Calculated properties

Within r2SCAN meta-GGA, a Zn atom (bonded to 4 O; 3.87 Å from the defect) at interstitial H (charge -1; as H on metal; nearest metals Zn at 1.7 Å, Zn at 1.7 Å, Zn at 2.6 Å, Zn at 2.7 Å and Zn at 2.9 Å) in indium zinc oxide (amorphous, 1 In per 2 Zn) (remark: such values missed their lab check; a learned potential made the glass; usually not the lowest form at this charge; includes a lasting rearrangement of the glass) is found to have a ⁶⁷Zn quadrupole coupling constant (C_Q) of -24.9 MHz and an asymmetry parameter η of the electric field gradient tensor of 0.59. Within r2SCAN with semicore states, a Zn atom (bonded to 4 O at 1.87 to 2.11 Å) in amorphous In-Ga-Zn-O (In:Ga:Zn = 1:1:4) (pristine structure from quench run 5) (remark: such values missed their lab check; a learned potential made the glass) is found to have a ⁶⁷Zn quadrupole coupling constant (C_Q) of -30.2 MHz. Within r2SCAN meta-GGA, a Zn atom (bonded to 4 O; 3.77 Å from the defect) at an O vacancy with one H 2.7 Å away (charge -1; as H on metal; the missing O was bonded to 4 Zn; the metals nearest to the vacant site are Zn at 1.6 Å, Zn at 1.7 Å, Zn at 1.7 Å, Zn at 2.8 Å and Zn at 3.1 Å) in indium zinc oxide (amorphous, 1 In per 5 Zn) (remark: such values missed their lab check; a learned potential made the glass; metals trap two of the electrons, and in HSE06 such forms are almost never as stable as charge +1) is found to have a ⁶⁷Zn quadrupole coupling constant (C_Q) of 21.8 MHz and an asymmetry parameter η of the electric field gradient tensor of 0.29. Within LAK on r2SCAN geometries, a Zn atom (bonded to 4 O and 1 H; to 4 O without the defect; 2.02 Å from the defect) at interstitial H (charge -1; as H on metal; nearest metals Zn at 1.5 Å, Zn at 2.0 Å, Zn at 2.7 Å, Zn at 2.8 Å and Zn at 3.0 Å) in gallium zinc oxide (amorphous, 1 Ga per 5 Zn) (remark: such values missed their lab check; a learned potential made the glass; usually not the lowest form at this charge; the sign means little, as η is near 1) is found to have a ⁶⁷Zn quadrupole coupling constant (C_Q) of 9.3 MHz. A Zn atom (with a share of the trapped electrons; neighbours O at 1.95, 2.08 and 2.39 Å; nearest metal Ga at 2.36 Å; 2.25 Å from the defect) at interstitial H (charge -1; as a hydroxyl; nearest metals Zn at 2.2 Å, Ga at 2.6 Å, Ga at 2.7 Å, Ga at 2.8 Å and Ga at 2.9 Å) in gallium zinc oxide (amorphous, 5 Ga per 1 Zn) was studied in HSE06 on r2SCAN geometries (remark: such values missed their lab check; a learned potential made the glass; metals trap two of the electrons; includes a lasting rearrangement of the glass; the sign means little, as η is near 1), where its ⁶⁷Zn quadrupole coupling constant (C_Q) equals 34.6 MHz and its asymmetry parameter η of the electric field gradient tensor equals 1. A Zn atom (bonded to 5 O; 2.06 Å from the defect) at an O vacancy with one H 4.0 Å away (charge -1; as H on metal; the missing O was bonded to 2 In and 2 Zn; the metals nearest to the vacant site are Ga at 1.6 Å, In at 1.6 Å, Zn at 2.1 Å, Ga at 3.2 Å and Zn at 3.4 Å) in amorphous In-Ga-Zn-O (In:Ga:Zn = 3:1:1) was studied in LAK on r2SCAN geometries (remark: such values missed their lab check; a learned potential made the glass; it may ionize in a larger cell; metals trap two of the electrons, and in HSE06 such forms are almost never as stable as charge +1), where its ⁶⁷Zn quadrupole coupling constant (C_Q) equals -36.0 MHz. Within r2SCAN meta-GGA, a Zn atom (bonded to 4 O; to 3 O without the defect; 3.77 Å from the defect) at an O vacancy holding one H (charge -1; as H on metal; the missing O was bonded to 2 Ga and 1 Zn; nearest metals Ga at 1.4 Å, Zn at 1.8 Å, Ga at 2.2 Å, Ga at 3.1 Å and Ga at 3.2 Å) in gallium zinc oxide (amorphous, 2 Ga per 1 Zn) (remark: such values missed their lab check; a learned potential made the glass; metals trap two of the electrons) is found to have a ⁶⁷Zn quadrupole coupling constant (C_Q) of -27.9 MHz and an asymmetry parameter η of the electric field gradient tensor of 0.40. A Zn atom (neighbours O at 1.94, 1.94 and 2.03 Å; H at 1.62 Å; nearest metal Ga at 2.84 Å; 1.62 Å from the defect) at an O vacancy holding one H (charge -1; as H on metal; the missing O was bonded to 3 In; nearest metals In at 1.7 Å, In at 1.7 Å, In at 2.2 Å, Zn at 3.1 Å and Zn at 3.3 Å) in amorphous InGaZnO4 of low density (4.75 g/cm³) was studied in r2SCAN meta-GGA (remark: such values missed their lab check; a learned potential made the glass; it may ionize in a larger cell; metals trap two of the electrons, and in HSE06 such forms are almost never as stable as charge +1), where its ⁶⁷Zn quadrupole coupling constant (C_Q) equals 18.3 MHz and its asymmetry parameter η of the electric field gradient tensor equals 0.37. Within r2SCAN with semicore states, a Zn atom (bonded to 4 O at 1.94 to 2.09 Å) in amorphous In-Ga-Zn-O (In:Ga:Zn = 1:3:6) (pristine structure from quench run 6) (remark: such values missed their lab check; a learned potential made the glass) is found to have a ⁶⁷Zn quadrupole coupling constant (C_Q) of 21.8 MHz. A Zn atom (bonded to 4 O at 1.99 to 2.14 Å) in amorphous In-Ga-Zn-O (In:Ga:Zn = 1:2:1) (pristine structure from quench run 5) was studied in LAK on r2SCAN geometries (remark: such values missed their lab check; a learned potential made the glass), where its ⁶⁷Zn quadrupole coupling constant (C_Q) equals -24.5 MHz. A Zn atom (bonded to 5 O; to 4 O without the defect; 3.40 Å from the defect) at interstitial H (charge -1; as a hydroxyl; nearest metals Ga at 2.4 Å, Ga at 2.5 Å, Zn at 2.8 Å, Ga at 2.8 Å and Zn at 3.3 Å) in gallium zinc oxide (amorphous, 1 Ga per 2 Zn) was studied in LAK on r2SCAN geometries (remark: such values missed their lab check; a learned potential made the glass; it may ionize in a larger cell; metals trap two of the electrons, and in HSE06 such forms are almost never as stable as charge +1; includes a lasting rearrangement of the glass), where its ⁶⁷Zn quadrupole coupling constant (C_Q) equals -21.1 MHz. Within r2SCAN meta-GGA, a Zn atom (bonded to 4 O; 3.33 Å from the defect) at an O vacancy (charge 0; the missing O was bonded to 1 In and 3 Zn; nearest metals In at 1.5 Å, Zn at 1.9 Å, Zn at 2.2 Å, Zn at 2.9 Å and Zn at 3.3 Å) in indium zinc oxide (amorphous, 1 In per 1 Zn) (remark: such values missed their lab check; a learned potential made the glass) is found to have a ⁶⁷Zn quadrupole coupling constant (C_Q) of 17.5 MHz and an asymmetry parameter η of the electric field gradient tensor of 0.70. Within r2SCAN meta-GGA, a Zn atom (bonded to 3 O; to 4 O without the defect; 2.39 Å from the defect) at an O vacancy with one H 3.1 Å away (charge -1; as H on metal; the missing O was bonded to 3 In; the metals nearest to the vacant site are In at 1.5 Å, In at 2.1 Å, In at 2.4 Å, Zn at 2.4 Å and In at 3.6 Å) in indium zinc oxide (amorphous, 2 In per 1 Zn) (remark: such values missed their lab check; a learned potential made the glass; it may ionize in a larger cell; metals trap two of the electrons, and in HSE06 such forms are almost never as stable as charge +1; includes a lasting rearrangement of the glass) is found to have a ⁶⁷Zn quadrupole coupling constant (C_Q) of 46.1 MHz and an asymmetry parameter η of the electric field gradient tensor of 0.45. A Zn atom (bonded to 4 O at 1.92 to 2.07 Å) (the higher in coupling of 2 such) in gallium zinc oxide (amorphous, 1 Ga per 1 Zn) (pristine structure from quench run 6) was studied in LAK on r2SCAN geometries (remark: such values missed their lab check; a learned potential made the glass), where its ⁶⁷Zn quadrupole coupling constant (C_Q) equals 23.1 MHz. A Zn atom (bonded to 5 O; 3.16 Å from the defect) at an O vacancy holding one H (charge -1; as H on metal; the missing O was bonded to 3 In; nearest metals In at 1.9 Å, In at 2.2 Å, In at 2.2 Å, Zn at 3.5 Å and Zn at 3.5 Å) in amorphous In-Ga-Zn-O (In:Ga:Zn = 3:1:2) was studied in LAK on r2SCAN geometries (remark: such values missed their lab check; a learned potential made the glass; it may ionize in a larger cell; metals trap two of the electrons, and in HSE06 such forms are almost never as stable as charge +1; includes a lasting rearrangement of the glass; the sign means little, as η is near 1), where its ⁶⁷Zn quadrupole coupling constant (C_Q) equals -7.1 MHz. A Zn atom (bonded to 4 O at 1.94 to 2.01 Å) in amorphous In-Ga-Zn oxide (In:Ga:Zn = 2:3:1) (defect-free, quenched sample 8) was studied in LAK on r2SCAN geometries (remark: such values missed their lab check; a learned potential made the glass), where its ⁶⁷Zn quadrupole coupling constant (C_Q) equals 15.4 MHz. A Zn atom (bonded to 4 O; 3.15 Å from the defect) at an O vacancy holding two H (charge 0; as two H on metals; the missing O was bonded to 4 Zn; nearest metals Zn at 1.7 Å, Zn at 2.0 Å, Zn at 2.5 Å, Zn at 3.1 Å and Zn at 3.4 Å) in indium zinc oxide (amorphous, 1 In per 3 Zn) was studied in HSE06 on r2SCAN geometries (remark: such values missed their lab check; a learned potential made the glass; includes a lasting rearrangement of the glass), where its ⁶⁷Zn quadrupole coupling constant (C_Q) equals -11.3 MHz. Within r2SCAN with semicore states, a Zn atom (bonded to 5 O at 1.98 to 2.25 Å) in amorphous In-Ga-Zn-O (In:Ga:Zn = 2:1:2) (pristine structure from quench run 6) (remark: such values missed their lab check; a learned potential made the glass) is found to have a ⁶⁷Zn quadrupole coupling constant (C_Q) of 15.6 MHz. A Zn atom (neighbours O at 1.99, 2.05 and 2.06 Å; H at 1.60 Å; nearest metal Zn at 2.70 Å; 1.6 Å from the defect) at an O vacancy holding two H (charge 0; as two H on metals; the missing O was bonded to 2 In and 2 Zn; nearest metals In at 2.2 Å, In at 2.2 Å, Zn at 2.4 Å, Zn at 3.1 Å and Zn at 3.1 Å) in amorphous In-Ga-Zn-O (In:Ga:Zn = 2:1:3) was studied in HSE06 on r2SCAN geometries (remark: such values missed their lab check; a learned potential made the glass), where its ⁶⁷Zn quadrupole coupling constant (C_Q) equals -23.1 MHz and its asymmetry parameter η of the electric field gradient tensor equals 0.61. Within LAK on r2SCAN geometries, a Zn atom (bonded to 4 O; to 5 O without the defect; 3.76 Å from the defect) at an O vacancy holding one H (charge -1; as H on metal; the missing O was bonded to 4 Zn; nearest metals Zn at 1.8 Å, Zn at 1.9 Å, Zn at 2.1 Å, Zn at 2.1 Å and Ga at 3.5 Å) in amorphous In-Ga-Zn-O (In:Ga:Zn = 5:1:6) (remark: such values missed their lab check; a learned potential made the glass; it may ionize in a larger cell; metals trap two of the electrons, and in HSE06 such forms are almost never as stable as charge +1) is found to have a ⁶⁷Zn quadrupole coupling constant (C_Q) of -18.5 MHz. A Zn atom (bonded to 5 O; 3.18 Å from the defect) at interstitial H (charge -1; as H on metal; nearest metals Zn at 1.7 Å, In at 1.9 Å, In at 3.1 Å, Zn at 3.2 Å and In at 3.2 Å) in amorphous In-Ga-Zn-O (In:Ga:Zn = 4:1:1) was studied in LAK on r2SCAN geometries (remark: such values missed their lab check; a learned potential made the glass; usually not the lowest form at this charge), where its ⁶⁷Zn quadrupole coupling constant (C_Q) equals 11.7 MHz. Within HSE06 on r2SCAN geometries, a Zn atom (bonded to 4 O; 2.84 Å from the defect) at an O vacancy with one H 3.4 Å away (charge -1; as H on metal; the missing O was bonded to 1 Ga and 3 Zn; the metals nearest to the vacant site are Zn at 1.5 Å, Ga at 1.6 Å, Zn at 2.8 Å, Zn at 3.3 Å and Zn at 3.4 Å) in amorphous In-Ga-Zn-O (In:Ga:Zn = 1:1:2) (remark: such values missed their lab check; a learned potential made the glass; metals trap two of the electrons, and in HSE06 such forms are almost never as stable as charge +1) is found to have a ⁶⁷Zn quadrupole coupling constant (C_Q) of 18.8 MHz. Within r2SCAN with semicore states, a Zn atom (bonded to 4 O at 1.90 to 2.11 Å) in amorphous In-Zn oxide (In:Zn = 5:1) (defect-free, quenched sample 6) (remark: such values missed their lab check; a learned potential made the glass) is found to have a ⁶⁷Zn quadrupole coupling constant (C_Q) of 23.5 MHz.